DFT results

In experiments on Bi2S3 (Pnma), the band gap is 1.3 eV (298 K).
Task: estimate the PBEsol result for Bi2S3 (R-3m).
Answer: calculated band gap Eg 0.5 eV

Task: estimate the PET-MAD-S 1.6 (machine-learned potential) result for a neutral F interstitial defect (F_i) in β-ClIn (24-atom supercell, Cl-rich conditions).
Answer: formation energy -3.0 eV